DFT results

- NbTaSi2 in Pmm2: DFT-PBEsol lattice constant a 3.220 Å, lattice constant b 4.000 Å, lattice constant c 4.849 Å
- ordered Hf₁.₅Zr₁.₅N₂O₃ in Cm: DFT-PBE lattice constant a 10.55 Å, lattice constant b 4.066 Å, lattice constant c 10.64 Å, β of the conventional cell 90.18 °
- ordered Ge₀.₅Si₀.₅O₂ in C222₁, oxygen-site nitrogen (N(O)) (site 2 of 2), 6.25% N: DFT-PBE lattice constant a 7.207 Å, lattice constant b 7.242 Å, lattice constant c 7.092 Å, mean distance from the doped site to its 2 nearest neighbours 1.781 Å, change in volume per atom 0.795 %
- NiPtLaSi₂ in I4mm: DFT-PBEsol lattice constant a 4.170 Å, lattice constant c 9.796 Å, density 8.749 g/cm³, mean distance to the nearest neighbour 2.512 Å, shortest distance between two atoms 2.326 Å
- magnesium metasilicate in C2/m: DFT-PBEsol lattice constant a 12.53 Å, lattice constant b 2.902 Å, lattice constant c 5.607 Å, density 3.325 g/cm³, mean distance to the nearest neighbour 1.704 Å, β of the conventional cell 100.3 °; vs measured: MgSiO3 (phase not stated): density 3.19 g/cm³ (monoclinic)
- Ga₂InAs₃ in Cm: DFT (LDA) lattice constant a 7.053 Å, lattice constant b 12.21 Å, lattice constant c 4.070 Å
- molybdenum(IV) selenide in P6₃/mmc, molybdenum-site iron (Fe(Mo)), under -2% of biaxial strain in the (0001) plane, 1 in 8: PBE+D3(BJ) lattice constant a 3.213 Å, lattice constant c 12.78 Å, mean distance from the doped site to its 6 nearest neighbours 2.445 Å, change in volume per atom -0.357 %
- ordered Al₀.₂₅In₀.₇₅P in P-43m: DFT-r2SCAN lattice constant a 5.794 Å
- GaAl7As8 in P-4m2, Pb substituting for Al (site 3 of 3), 1 in 14: DFT-r2SCAN lattice constant a 8.102 Å, lattice constant c 5.724 Å, mean distance from the doped site to its 4 nearest neighbours 2.761 Å, change in volume per atom 2.701 %
- InAlYN₃ in P3m1: DFT-PBEsol lattice constant a 3.232 Å, lattice constant c 7.783 Å, density 6.431 g/cm³, mean distance to the nearest neighbour 2.235 Å, shortest distance between two atoms 2.150 Å
- AlGa₂P₂Sb in P3m1, phosphorus-site tin (Sn(P)) (next to 1 Al and 3 Ga), 1 in 8: DFT-PBEsol lattice constant a 4.028 Å, lattice constant c 10.02 Å, mean distance from the doped site to its 4 nearest neighbours 2.553 Å, change in volume per atom 2.531 %
- MoHfS₄ in Pm: PBE+D3(BJ) lattice constant a 5.825 Å, lattice constant b 3.295 Å, lattice constant c 6.158 Å, density 5.947 g/cm³, mean distance to the nearest neighbour 2.442 Å, β of the conventional cell 108.0 °
- Mg2PCl in R3m, S substituting for Cl, 1 in 7: DFT-PBE lattice constant a 4.212 Å, lattice constant c 20.17 Å, mean distance from the doped site to its 4 nearest neighbours 2.498 Å, change in volume per atom -0.686 %
- BiTl₂SbTe₄ in P-1, thallium-site zinc (Zn(Tl)), 1 in 8: DFT-PBEsol lattice constant a 4.475 Å, lattice constant b 7.713 Å, lattice constant c 8.070 Å, mean distance from the doped site to its 6 nearest neighbours 3.136 Å, change in volume per atom -0.369 %
- Al4P3As in I-42m, under -0.5% of biaxial strain in the (001) plane: DFT-PBEsol lattice constant a 5.495 Å, lattice constant c 11.09 Å
- wurtzite AlN in P63mc, Ga substituting for Al, 1 in 24: DFT-r2SCAN lattice constant a 3.108 Å, lattice constant c 4.986 Å, mean distance from the doped site to its 4 nearest neighbours 1.945 Å, change in volume per atom 0.422 %